First-principles data

Q: What does r2SCAN meta-GGA give for Ba₃SrFe₂O₉ (barium strontium iron oxide) (P3̄m1)?
A: The calculated smallest direct gap is 1.359 eV.